DFT results

1. F/a-HfO₂ at 6.7 F atoms nm⁻², surface Hf atom (bonded to 5 O and F, and to N of the adsorbate; 3.4 Å below the adsorbate-free surface's top heavy atom) beside intact adsorbed SiMe2(NMe2)2, θ = 0.84 nm⁻²: r2SCAN on r2SCAN+rVV10 geometries (remark: one small patch, and a learned potential made the glass; the surface is metastable, as it has a lower form) Bader charge on Hf in the ground state 2.64 e, net Bader charge of the core-ionized hafnium atom, core-hole charge included 2.77 e